First-principles data

Q: What does PBE+rVV10L give for HfZrGe2O8 [I-4]?
A: The theoretical widest gap near the Fermi level is 4.014 eV and the theoretical gap between filled and empty levels is 4.014 eV.

Task: estimate the DFT-LDA result for a neutral Hf vacancy in HfMoCN [No. 156] (supercell of 36 atoms).
Answer: density of states within about 0.4 eV of the Fermi level 0.306 states/eV per atom

Task: estimate the rVV10 result for a sheet of titanium disulfide [No. 164] (1 monolayer) (remark: doubtful).
Answer: work function 5.80 eV

Task: estimate the PW91 result for the (010) facet of SnGeO₄ [No. 65] (film thickness 6.6 Å).
Answer: electron affinity 6.28 eV

Task: estimate the r2SCAN meta-GGA result for Ga₂BSbP₂ [No. 1].
Answer: hole mass (harmonic mean over directions) 0.187 m_e

Q: What does GGA-PBEsol give for Fe₂Co₃Cu₃ [No. 99]?
A: The lattice constant a is 3.554 Å and the lattice constant c is 6.951 Å.

Q: What does vdW-DF-C09 give for the (0001) facet of RuCo₂ [No. 164] (film thickness 6.2 Å) (remark: doubtful: it includes the strain energy of another functional's geometry)?
A: The surface energy is 3.01 J/m2.

Task: estimate the DFT-LDA result for the (100) facet of orthorhombic nickel germanide (film thickness 10.5 Å).
Answer: work function 4.88 eV

Task: estimate the r2SCAN meta-GGA result for an I atom occupying a Se lattice site (next to 3 Bi) in a sheet of Bi₃SbSe₃Te₃ (site fraction 1/6) (remark: doubtful).
Answer: net spin moment of the cell 0.333 μB and largest spin moment on one atom 0.028 μB

Q: What does PET-MAD-S 1.6 (machine-learned potential) give for Al₃GaAs₃Sb [No. 6]?
A: The volume is 24.4 Å³/atom.

Task: estimate the GGA-PBEsol result for neutral H at an interstitial site in HfTiN₂ [No. 10] (supercell of 24 atoms).
Answer: density of states within about 0.4 eV of the Fermi level 0.360 states/eV per atom

Q: What does GGA-PBEsol give for Sr4HfZrTi2O12 [Pmm2]?
A: The density is 5.768 g/cm³, the mean distance to the nearest neighbour is 2.059 Å, the lattice constant a is 5.713 Å, the lattice constant b is 7.922 Å, the lattice constant c is 5.775 Å and the mean distance from Hf to its 6 nearest neighbours is 2.043 Å.

Task: estimate the GGA-PBE result for the (112̄0) facet of CuPt-ordered InGaAs₂ [No. 160] (film thickness 6.2 Å).
Answer: electron affinity 4.50 eV

Task: estimate the GGA-PBE result for the (111) surface of L12 Fe3Pt [Pm-3m] (8.5 Å film).
Answer: density of states within about 0.2 eV of the Fermi level 1.132 states/eV per atom, spin polarisation near the Fermi level -74.77 % and largest spin moment on one atom 2.893 μB

Task: estimate the GGA-PBEsol result for a neutral Hf antisite on the Si site (site 1 of 2) in HfSi₃O₈ [No. 12] (supercell of 24 atoms).
Answer: mean outward shift of the defect site's first shell of neighbours 0.172 Å and largest shift of a host atom 0.431 Å

Q: What does r2SCANh give for TaNbAsP [Cm]?
A: The theoretical band gap is 0.00 eV.

Task: estimate the r2SCAN meta-GGA result for Ga substituting for Pb in TaPbS2 [P63/mmc] (12.5% Ga).
Answer: lattice constant a 3.352 Å, lattice constant c 17.83 Å, mean distance from the doped site to its 2 nearest neighbours 2.878 Å and change in volume per atom -1.273 %

Q: What does r2SCAN meta-GGA give for the (0001) facet of MoRu₃ [No. 194] (film thickness 8.6 Å)?
A: The density of states within about 0.2 eV of the Fermi level is 0.948 states/eV per atom.

Q: What does rigid-ion Morse (force field) give for ZnSiO3 [R32]?
A: The bulk modulus is 220 GPa.
In the lab, ZnSiO3 (clinopyroxene P21/c) shows a bulk modulus of 68 GPa (high-pressure phase).

Q: What does r2SCAN+rVV10 give for a sheet of MgPbO₂ [No. 99] (2 ML) (remark: doubtful: the cell may not be fully relaxed)?
A: The theoretical smallest direct gap is 2.154 eV.

Q: What does rev-vdW-DF2 give for a sheet of Si₃H [No. 164] (1 monolayer)?
A: The ionization energy is 4.83 eV.

Task: estimate the GGA-PBE result for a Sb atom occupying a Te lattice site (next to 6 Sn) in Sn₃PbTe₄ [No. 221] (site fraction 1/16).
Answer: theoretical gap between filled and empty levels 0.000 eV

Task: estimate the DFT-LDA result for Mo₄Se₅Te₃ [No. 156].
Answer: theoretical widest gap near the Fermi level 0.408 eV and theoretical gap between filled and empty levels 0.408 eV

Q: What does DFT-LDA give for GeSiO₄ [No. 65] (remark: doubtful: it includes the strain energy of another functional's geometry)?
A: The energy of formation is -2.57 eV/atom.

Task: estimate the DFT-LDA result for the (110) facet of Hf₂MnCo [No. 123] (film thickness 6.6 Å) (remark: doubtful: it includes the strain energy of another functional's geometry).
Answer: surface energy 2.83 J/m2

Q: What does GGA-PBE give for Cu₂IrOsO₆ [No. 148]?
A: The volume is 10.7 Å³/atom.

Q: What does GGA-PBEsol give for CrB-type tantalum monoboride?
A: The theoretical band gap is 0.00 eV.
Experiment gives TaB (Cmcm) a band gap of 0 eV (a metal, no gap).

Task: estimate the GGA-PBEsol result for the (001) facet of W₂Mo [No. 139] (film thickness 9.5 Å).
Answer: work function 4.24 eV

Task: estimate the r2SCAN+rVV10 result for CrAlO₂Cl₂ [No. 25].
Answer: volume 15.3 Å³/atom

Q: What does GGA-PBE give for Pd₁₂InPb₃ [No. 229]?
A: The theoretical band gap is 0.00 eV.

Q: What does r2SCAN meta-GGA give for a neutral Ge vacancy (site 2 of 2) in Si₂CGe [No. 6] (supercell of 32 atoms)?
A: The density of states within about 0.4 eV of the Fermi level is 0.177 states/eV per atom.

Task: estimate the r2SCAN+rVV10 result for the (110) facet of SnGe [No. 216] (11.0-Å-thick slab passivated with hydrogen).
Answer: electron affinity 4.00 eV